At the transition-state theory on HSE06-D3(BJ)//r²SCAN+rVV10 with a ωB97M-V cluster correction level, the etch step (*Si)2(*SiH)Si• + CF4(g) → (*Si)2(*SiH)SiF + CF3(g) (the dangling bond taking F from CF4) on Si(100)-(2×1), with one H on each dimer atom (1.18 nm² cell) (remark: r2SCAN+rVV10 missed its lab check on barriers; semilocal DFT tends to lower or remove radicals' barriers) shows a log10 of the rate of crossing the barrier in s⁻¹ (from the gas at 1 Torr, per free site, 25 °C) of -22.5, a log10 of the rate of crossing the barrier in s⁻¹ (from the gas at 1 Torr, per free site, 250 °C) of -11.3, a log10 of the rate of crossing the barrier in s⁻¹ (from the gas at 1 Torr, per free site, 600 °C) of -5.1, a log10 of the rate constant of crossing the barrier in s⁻¹ (from the adsorbed state, 25 °C) of -14.5 and a log10 of the rate constant of crossing the barrier in s⁻¹ (from the adsorbed state, 250 °C) of -2.7. According to transition-state theory on rev-vdW-DF2//r²SCAN+rVV10, the reaction O-BCl(OH)* + H2O → O-B(OH)2* + HCl (co-reactant's ligand exchange; following O-H* + BCl3 → O-BCl2* + HCl and then O-BCl2* + H2O → O-BCl(OH)* + HCl; the grafted B is bonded to one O of the surface) on (101) face of α-cristobalite (SiO2) bearing 4.9 single silanols (≡Si–OH) per square nanometre (1.63 nm² supercell) (remark: r2SCAN+rVV10 missed its lab check on barriers) has a log10 of the rate of crossing the barrier in s⁻¹ (from the gas at 1 Torr, per free site, 200 °C) of 4.9, a log10 of the rate of crossing the barrier in s⁻¹ (from the gas at 1 Torr, per free site, 300 °C) of 4.3, a log10 of the rate of crossing the barrier in s⁻¹ (from the gas at 1 Torr, per free site, 400 °C) of 3.8, a log10 of the rate constant of crossing the barrier in s⁻¹ (from the adsorbed state, 100 °C) of 8.5, a log10 of the rate constant of crossing the barrier in s⁻¹ (from the adsorbed state, 200 °C) of 9.3 and a log10 of the rate constant of crossing the barrier in s⁻¹ (from the adsorbed state, 300 °C) of 9.8. According to transition-state theory on HSE06-D3(BJ)//r²SCAN+rVV10, the reaction GeH3SiH3(g) + H* → SiH3* + GeH4(g) (exchange with a surface group; the molecule's Si atom gives one of its own H atoms to the leaving group, and takes the surface's) at a surface Ge atom on H-covered Ge(001)-2×1 (2.56 nm² cell) (remark: not checked against measurements; a higher saddle may lie on the way; a lower path may exist) has a log10 of the rate of crossing the barrier in s⁻¹ (from the gas at 1 Torr, per free site, 300 °C) of -12.9, a log10 of the rate of crossing the barrier in s⁻¹ (from the gas at 1 Torr, per free site, 400 °C) of -10.5, a log10 of the rate of crossing the barrier in s⁻¹ (from the gas at 1 Torr, per free site, 500 °C) of -8.7, a log10 of the rate constant of crossing the barrier in s⁻¹ (from the adsorbed state, 300 °C) of -6.3, a log10 of the rate constant of crossing the barrier in s⁻¹ (from the adsorbed state, 400 °C) of -3.3 and a log10 of the rate constant of crossing the barrier in s⁻¹ (from the adsorbed state, 500 °C) of -1.1.